HfZrO4 in Cmmm, interstitial Mn / r²SCAN with HSE06 band edges (remark: a lower state may be missing; less sure for a partly filled d or f shell; an unsure finite-size correction; the host's gap may be too narrow) / (4+/3+) charge transition level above the VBM: 1.80 eV / (4+/3+) charge transition level below the CBM: 3.49 eV
β-Ga$_2$O$_3$ (C2/m) with 4.17% Se occupancy of the Ga sublattice (N_Se = 1.6×10²¹ cm⁻³), periodic array of neutral dopants, site beside 4 O, at the undoped r2SCAN lattice, second-lowest competing form, site symmetry m / r2SCAN (remark: not checked against measurements) / energy relative to the preferred form with site symmetry m: 0.29 eV / avg. NN bond length at the Se atom: 2.050 angstrom / shortest Se nearest-neighbor distance: 1.846 angstrom / longest first-neighbour distance around the selenium atom: 2.478 angstrom / displacement of the Se atom from its ideal lattice site: 0.44 angstrom
otherwise passivated Si(110):H surface, reaction AsH2* + H* → AsH* + H2(g) (elimination from an adsorbed fragment; the group's H leaves with the other site's H) at two bonded surface atoms (Ge-AsH2 and Ge-H), slab area 1.25 nm² per cell / rev-vdW-DF2//r²SCAN+rVV10 (remark: not checked against measurements; the path's product lies well above the lowest) / reaction energy ΔE with the products at infinite separation: 1.70 eV / reaction energy to the adsorbed products, before desorption: 1.63 eV / energy cost of releasing the product molecule from the surface into the gas phase: 0.07 eV
bare WC(0001), ending in W, ordered monolayer of the phosphonic acid C6H7O3P (R-PO(OH)2 → RPO3H* + ½ H2, R = phenyl) / rev-vdW-DF2 (remark: not checked against measurements; a small difference, which magnifies errors) / grafting energy per additional molecule between grafting densities of 3.42 and 3.90 nm⁻² (negative = favourable): -4.5 eV / grafting energy per additional molecule between grafting densities of 3.90 and 4.55 nm⁻² (negative = favourable): -4.8 eV